1. BaPbZr2O6 in Amm2: HSE06@PBE theoretical smallest valence-to-conduction band gap at the same k-point 5.282 eV
2. PtSi in Pnma, cell parameters taken from TiSi: LDA average nearest-neighbor distance 2.409 Å, average distance from the Pt site to its 7 nearest neighbors 2.551 Å
3. InAlPSb in Pmm2, [010], [100] shear strain component = +1.5%: GGA-PBE strain-induced change in total energy 0.403 meV per atom, tangential stress 0.309 GPa
4. Cs2S3 in Cmc21, [010], [001] shear strain component = +3.6%: r²SCAN average nearest-neighbor distance 2.630 Å, minimum first-shell coordination distance d_min of S 2.081 Å, longest center-to-vertex distance in the S coordination polyhedron 2.082 Å
5. ZrPtS2Se2, sheet: WC (remark: doubtful) conduction band minimum below the vacuum level 4.83 eV
6. Pt7FeNi8 in Fmmm, cell parameters taken from Mn7FeNi8: LDA total magnetic moment per atom 0.40 μB/atom
7. InSbSe3 in R3m, -0.75% biaxial strain in the (0001) plane: r²SCAN+D3(BJ) lowest zone-center optical phonon frequency (negative if imaginary) 43.71 cm-1
8. In3AlAs4 in Pmmm, cell parameters taken from In3AlSb4: GGA-PBEsol DOS within ~0.2 eV of EF 0.425 states/eV per atom